DFT results

r2SCAN+rVV10 run on clean Si(001)-(2×1) surface, reaction SnCl2(g) → SnCl2* (addition to dangling bonds; the Sn atom bridges the two sites) at the two atoms of one dimer (bare Si and bare Si), surface cell area 2.36 nm² (remark: not checked against measurements; other bonds change too) finished: reaction energy from separated reactants to product = -2.34 eV
DD-r2SCAN run on beta-Si3N4 in P63/m, Sb on N's site, on the N site with 3 Si neighbours at a mean 1.74 Å, net spin 0 μB at charge -2 and 1 μB at charge -3 (remark: it has rearranged away from the named sites; one charge is never the lowest (negative U)) finished: generalized coordinate change ΔQ, charge states -2/-3 = 4.79 amu^½ Å, maximum atomic displacement between charge states -2 and -3 = 0.37 Å
rev-vdW-DF2 run on α-cristobalite SiO2(101) with a single-silanol density of 4.9 nm⁻², band of the O-H stretch of hydrogen-bonded OH bonded to Si (the higher in wavenumber of 2 such; one mode per cell) at the reacting site after the step O-H* + Hf(MeCp)2Me(OMe) → O-Hf(MeCp)2(OMe)* + CH4, 1.6 nm² supercell (remark: the product may have lower forms) finished: mean bond length ⟨r⟩ of the stretching bonds = 0.987 Å
HSE06 run on missing O atom with N added, near the boundary of amorphous Al2O3 on amorphous InGaZnO4, within non-crystalline Al2O3, 5.1 Å from interface no. 2 (remark: one site in one model) finished: net spin moment, q = -1 = 0.00 μB, d(N–Al), shortest bond of the N atom, q = -1 = 1.795 Å, IAO charge of the N atom, charge state -1 = -1.15 e
DD-RSH-CAM + a hydrogenic model with r2SCAN's band mass run on ZnInGaO4 in R3m, Ge on Ga's site (remark: the host's gap may be too wide; this method missed its lab check) finished: (0/+1) thermodynamic transition level above the valence band edge = 4.44 eV, (0/+1) thermodynamic transition level below the conduction band edge = 0.03 eV
r2SCAN+SOC run on orthorhombic PtSi in Pnma (remark: not checked against measurements; the lattice has imaginary phonons at 295 K in one or more functionals) finished: specific Sharvin conductance, (111) plane = 0.438 ×10¹⁵ S/m², ballistic conductance per area, mean over all planes = 0.433 ×10¹⁵ S/m²
rev-vdW-DF2 run on reaction TiCl4(g) + 13/3 Al(CH3)3(g) + 13/2 H2(g) → Al3Ti(s) + 4/3 AlCl3(g) + 13 CH4(g) (remark: this method missed its lab check, putting depositions too far uphill) finished: electronic reaction energy ΔEr = -9.52 eV, reaction free energy at 200 °C with each gas at 1 bar = -8.63 eV, reaction free energy at 300 °C with each gas at 1 bar = -8.67 eV, reaction free energy at 400 °C with each gas at 1 bar = -8.67 eV
PBE0-D3(BJ)//ωB97X-D3(BJ) run on gas-phase DEA reaction GeH3(NiPr2) + e⁻ → GeH2(NiPr2) + H⁻ (remark: not checked against measurements) finished: Eth (thermochemical, 0 K) = 2.58 eV
r2SCAN-D4/SMD//B3LYP-D4 run on reaction of HF with In(OH)2(H2O)–NHIn(OH)2(H2O) (model compound for InN) that cleaves the In–N linkage in aqueous solution, explicit solvation by 3 further H2O, 1 mol dm⁻³ etchant, mechanism in which the metal first coordinates the new ligand (remark: this method missed its lab check; the change with temperature is unreliable; the metal has fewer neighbors than in many solids, so may react far more easily than its film; the metal may hold too few waters; ωB97M-V's barriers on metals are below measured ones; forms with a further bridge, which can be much lower, were left out) finished: base-10 logarithm of the per-bond Eyring rate in s⁻¹ at 80 °C and an etchant concentration of 1 mol L⁻¹ = 1.9
DD-r2SCAN run on 4H-SiC in P63mc, B on C's site next to interstitial O, in its lowest form at each charge (remark: not checked against measurements) finished: defect relaxation volume in charge state -1 at EF = E_VBM = 14.4 Å3, relaxation volume (charge state -1, electron reservoir at the CBM) = 13.9 Å3, sensitivity of the defect formation energy to biaxial tensile strain in the (001) plane, charge state -1, electron chemical potential at the VBM = -444 meV/%, strain derivative of the defect formation energy for uniaxial stress along [100] (tensile strain positive), charge state -1, EF at the VBM, minimum over defect orientations = -236 meV/%, max ∂E_form/∂ε for [100] uniaxial stress, tension positive, maximum taken over orientations, charge state q = -1, εF = VBM = -59 meV/%
r2SCAN + T-matrix and Boltzmann transport run on alpha-Ga2O3 in R-3c, Y on Ga's site, neutral, averaged over directions (remark: this method missed its lab check) finished: critical defect density nc for a 10% loss of lattice thermal conductivity (LTC) at 300 K = 7.5e+19 per cm³
HISS run on wurtzite gallium nitride, Sb substituting for N, N↑ − N↓ equivalent to 2 μB at q = +2 and 1 μB at q = +1 (remark: the spin is unsure; this method missed its lab check) finished: (+1/+2) thermodynamic transition level above the valence band edge = 0.77 eV, (+1/+2) thermodynamic transition level below the conduction band edge = 3.29 eV
r2SCAN+rVV10//rev-vdW-DF2 run on the reaction SiH3N(C(CH3)(NCH3))(CH3)* → Me-amd* + SiH3* on Ni/Si-terminated NiSi(111), Me-amd: N,N'-dimethylacetamidinate (remark: the same calculation in rev-vdW-DF2 missed its lab check; it probably has a faster way to split) finished: barrier height from the adsorbed reactant to the transition state = 0.80 eV, ETS − E(gas-phase reactant) = -1.93 eV
r2SCAN+rVV10 run on P-doped monoclinic HfO2 (P21/c) with 12.5% of cation sites doped and charge-compensating cation vacancies on 3.12% of cation sites, fully relaxed Hf27P4O64 supercell, one special quasi-random structure finished: tr(ε^S)/3 (static, relative) = 16.9, lowest principal static dielectric constant at constant strain = 14.6, middle eigenvalue of the static dielectric tensor at fixed strain = 16.5, ε_max^S (static, largest principal value) = 19.7
RPBE run on a 4-atom Rh cluster on Ru(0001), with a quarter layer of O in hcp hollows (2×2), unreacted with the surface (remark: the same calculation in r2SCAN+rVV10 missed its lab check; a larger cell may hold a lower, longer shape; rests on an intact structure that is metastable against reacting with the surface) finished: energy of the heaped or upright form less the flat-lying form = 0.46 eV
transition-state theory on ωB97M-V//r2SCAN+rVV10 run on a-Al2O3 with a surface OH coverage of 7.2 per nm², reaction O-H* + EtI → O-C2H5* + HI (EtI = iodoethane), 1.11 nm² periodic slab, gas held at 10 Pa (remark: r2SCAN+rVV10 missed its lab check on sticking probabilities; one patch of a glass that a learned potential made; other bonds change too; the slab has a lower form) finished: Arrhenius activation energy at 250 °C, relative to the adsorbed state = 0.87 eV, lg(k/s⁻¹) for the reaction starting from the adsorbed state, 250 °C = 3.6, log10 of the reverse rate constant in s⁻¹ at 250 °C = 11.1, base-10 logarithm of the reactive sticking coefficient, 250 °C = -7.1
PBEsol on rescaled r2SCAN geometries run on molybdenum (Mo) in #229, free-standing (111) nanofilm (thickness 1.82 nm), 20-atomic-layer film with current flowing along [1-21] at 300 K (remark: not checked against measurements) finished: ballistic conductance per unit width at E − EF = -0.2 eV = 12.2 G₀/nm, ballistic conductance per unit width at E − EF = -0.1 eV = 10.2 G₀/nm, ballistic conductance per unit width at E − EF = +0.1 eV = 10.1 G₀/nm, ballistic conductance per unit width at E − EF = +0.2 eV = 11.8 G₀/nm
r2SCAN+rVV10 run on AlN(0001) with 3/4 ML NH2 and 1/4 ML NH3 on the top-layer Al atoms, MoO2Cl2 adsorbed, 1.00 nm² surface unit cell (remark: includes a surface proton's move; the polar slab has an unscreened field) finished: d(Mo_ads–N_surf), shortest = 1.78 Å, d(O_ads–H_surf), shortest = 1.53 Å, d(Cl_ads–H_surf), shortest = 2.18 Å, maximum Mo-Cl bond elongation upon adsorption = 15 %, net Bader charge of the adsorbed molecule = -0.87 e
HSE06 + Boltzmann transport with a constant relaxation time run on GaNiLa in #14, r2SCAN-optimized geometry with lattice parameters a < b < c (remark: the same calculation in r2SCAN missed its lab check on Hall coefficients for a constant mean free path) finished: ordinary ⟨RH⟩ (295 K, B → 0, orientation average) = 1.92 ×10⁻¹⁰ m³/C
RPBE//rev-vdW-DF2 run on reaction RhCp(CO)2(g) + 2 Al(CH3)2Cl(g) → RhAl(s) + Al(CH3)Cl2(g) + CpH(g) + 3/2 C2H2(g) + 2 CO(g) + 5/2 H2(g) (remark: this method missed its lab check, putting depositions too far uphill) finished: electronic reaction energy ΔEr = 4.10 eV, reaction free energy at 200 °C with each gas at 1 bar = 0.64 eV, reaction free energy at 300 °C with each gas at 1 bar = 0.05 eV, reaction free energy at 400 °C with each gas at 1 bar = -0.54 eV
HSE06 on r2SCAN+rVV10 geometries run on freestanding (111)-oriented monoclinic ZrO2 (P21/c) thin film with a thickness of 3 cation layers, each face losing 4 O per 49 Å² and gaining 2 F for every O lost (remark: not checked against measurements; the k-mesh can miss a band edge) finished: electron affinity measured from the bulk EC to the mean of the two surface vacuum levels = 5.23 eV
HSE06 on r2SCAN geometries run on a-InGaO (In:Ga = 1:5), Ga atom (bonded to 4 O; to 5 O without the defect; 1.97 Å from the defect) at an O vacancy (charge +2; the missing O was bonded to 1 In and 2 Ga; nearest metals Ga at 2.0 Å, In at 2.4 Å, Ga at 2.5 Å, Ga at 3.4 Å and Ga at 3.7 Å) (remark: such values missed their lab check; a learned potential made the glass; the structure isn't a minimum in HSE06; includes a lasting rearrangement of the glass) finished: nuclear quadrupole coupling constant C_Q of ⁷¹Ga = 40.6 MHz
PBEsol on r2SCAN geometries run on indium arsenide (InAs) in #216, extrinsic (extra-plane) stacking fault on (111) finished: electron potential-energy step across the fault, towards the cation face = 0.018 eV
B2GP-PLYP-D3(BJ)//ωB97X-D3(BJ) run on Zr(CF3)Cl3 → ZrCl3 + CF3 (gas phase) (remark: not checked against measurements) finished: bond dissociation energy at 0 K = 2.78 eV